DFT (LDA) predicts that Co5IrNi3 (space group P31m) (remark: doubtful: it includes the strain energy of another functional's geometry) has an enthalpy of formation of 0.05 eV per atom.